Simulation summary

We ran r2SCAN on an H atom (neighbours Zn at 1.68 Å (which has 2 O), In at 1.90 Å (4 O); nearest O at 2.78 and 2.80 Å) at an O vacancy holding one H (charge 0; as H on metal; the missing O was bonded to 1 In and 2 Zn; nearest metals Zn at 1.9 Å, In at 2.4 Å, Zn at 2.9 Å, Ga at 3.1 Å and Ga at 3.4 Å) in amorphous InGaZnO4 of low density (5.24 g/cm³) (remark: a learned potential made the glass; the structure isn't a minimum in HSE06; this form is never the stable one in HSE06) and found that its net s spin on the atom (in its PAW sphere) is 0.012 electrons.